Computed values

K2FeSe2O6 (R-3m) / hybrid DFT (HSE06) / net magnetic moment 0.4 μB per atom
IrFeZn6 (Pmm2) / hybrid DFT (HSE06) (remark: not the ground state) / net magnetic moment 0.3 μB per atom
CoPt3Ni4 (Imm2), +2% equibiaxial strain in (100) / DFT (r2SCAN) / net magnetic moment 0.8 μB per atom
TaRe3Se6Te2 (P-6m2) / HSE06+D3(BJ) / net magnetic moment 0.0 μB per atom